With HSE06, we obtain for a neutral Te vacancy (site 1 of 3) in Pb4SeTe3 (C2/m) (48-atom cell) a calculated energy separation between the highest filled and lowest empty states of 0.363 eV.
Calculations on a neutral O interstitial in Li2CrCl4 (C2/c) (28-atom cell) with PBEsol (remark: not the ground state) yield a total magnetic moment per cell of 14 μ_B and a largest atomic spin magnetic moment of 3.434 μ_B.
With HSE06, we obtain for a (010)-oriented surface of MgPb2S3 (Immm) (slab thickness = 11.5 Å) a calculated lowest direct band-gap energy E_dir of 2.192 eV.
With rMS-RPBEl, we obtain for a neutral Y vacancy in YAu4Sn (P4/mmm) (24-atom cell) a near-Fermi-level density of states (DOS, window half-width ≈ 0.4 eV) of 0.363 states/eV per atom.
Calculations on Ag2HgSnTe4 (I-42m) with r²SCAN yield a lattice constant a of 6.474 angstrom and a lattice constant c of 12.98 angstrom.
Calculations on C substituting for N (site 2 of 5) in AlN (R3m) (1 in 35) with PBEsol yield a total magnetic moment per cell of 1.002 μ_B and a largest atomic spin magnetic moment of 0.271 μ_B.
With TM, we obtain for Ni3CuSn3 (Cm) (remark: doubtful: it includes the strain energy of another functional's geometry) a formation energy from the elements of -0.2 eV/atom.
With r²SCAN, we obtain for ordered Ba0.75Ca0.25O (Pm-3m) a Hill shear modulus of 42.17 GPa, a Young's modulus (Voigt–Reuss–Hill average) of 107.9 GPa, a polycrystalline Poisson's ratio ν (Hill average) of 0.279, an isotropic aggregate V_P of 5.038 km s⁻¹, a polycrystalline shear wave velocity of 2.789 km s⁻¹ and a Θ_D (elastic) of 342.2 K.
With r²SCAN, we obtain for a Ga_Ge center in IrGe2 (Fm-3m) (substituted fraction x = 1/16) a ΔE_sub of -0.3 eV.
With PBEsol, we obtain for a V_Rh[0] center in Ir2Rh (P4/mmm) (iridium-rich, 54 atoms/cell) an E_form of 2.3 eV.
Calculations on Ca2Rh6B (Fm-3m) with BEEF-vdW yield a near-Fermi-level density of states (DOS, window half-width ≈ 0.2 eV) of 0.710 states/eV per atom.
Calculations on a 2D sheet of PdSnSe4 with EV93 yield an electron affinity χ of 4.6 eV.